MoWSi2C4 (space group P3m1) was studied in PET-OMAD-S (machine-learned potential), where its bulk modulus B0 equals 227 GPa.

PtZn3 (space group I4/mmm) was studied in PET-OMat-S (machine-learned potential), where its bulk modulus B0 equals 127 GPa.

Within DFT (LDA), fluorite-type platinum dialuminide (space group Fm-3m) is found to have a bulk modulus B0 of 145 GPa.

Ni4BGe (space group P4/mmm) was studied in DFT-HSE06, where its bulk modulus B0 equals 196 GPa.

Within SevenNet-l3i5 (machine-learned potential), Ca2Ag2PbSn3 (space group Cm) (at p = 0.5 GPa) is found to have a bulk modulus B0 of 48 GPa.

Within SevenNet-0 (machine-learned potential), Mg3Zn3Se5Te (space group P3m1) is found to have a bulk modulus B0 of 47 GPa.

Sc5AsS4 (space group Immm) was studied in DFT-PBEsol, where its bulk modulus B0 equals 106 GPa.

Within DFT-PBEsol, CoRu2Pd (space group P4/mmm) is found to have a bulk modulus B0 of 283 GPa.

HfZrTi6Ge4 (space group Amm2) was studied in DFT-PBEsol, where its bulk modulus B0 equals 136 GPa.

Lu3Co2Zn (space group P4/mmm) (on the lattice of Y3Co2Zn) was studied in PET-OMat-S (machine-learned potential), where its bulk modulus B0 equals 56 GPa.

Within PET-OMat-S (machine-learned potential), FeNi7B4 (space group Cmm2) is found to have a bulk modulus B0 of 249 GPa.

CoCu2Al4 (space group Cmmm) was studied in PET-OMat-S (machine-learned potential), where its bulk modulus B0 equals 122 GPa.

Within r2SCAN+rVV10, Ga2Se2S (space group R3m) (remark: doubtful: the cells may differ in a second way, such as a distortion that only some of them made, so their differences needn't come from the stated change) is found to have a bulk modulus B0 of 40 GPa.

Within DFT-r2SCAN, YPdMn (space group Pmma) (remark: not the ground state; doubtful) is found to have a bulk modulus B0 of 110 GPa.

C10H10I2CdN6O2 (space group P-1) was studied in rVV10, where its bulk modulus B0 equals 15 GPa.

Zr6CAs (space group R-3) was studied in DFT-HSE06, where its bulk modulus B0 equals 115 GPa.

NiFeSb2O8 (space group Cmmm) was studied in SevenNet-0 (machine-learned potential), where its bulk modulus B0 equals 131 GPa.

Within PET-OMAD-S (machine-learned potential), Si5CSn4 (space group R3m) is found to have a bulk modulus B0 of 70 GPa.

Within MACE-MPA-0 (machine-learned potential), Fe3Au2 (space group P4/mmm) is found to have a bulk modulus B0 of 145 GPa.

LaZrN2 (space group P4/mmm) was studied in PET-OMat-S (machine-learned potential), where its bulk modulus B0 equals 167 GPa.

Ba2Zr2O5 (space group P4/mmm) was studied in DFT (LDA), where its bulk modulus B0 equals 129 GPa.

Within GFN1-xTB (tight binding), Pb5STe4 (space group R-3m) is found to have a bulk modulus B0 of 100 GPa.

PuZn2 (space group Fd-3m) was studied in DFT-PBEsol, where its bulk modulus B0 equals 79 GPa.

Within rev-vdW-DF2, SnPtS3Te (space group P3m1) is found to have a bulk modulus B0 of 34 GPa.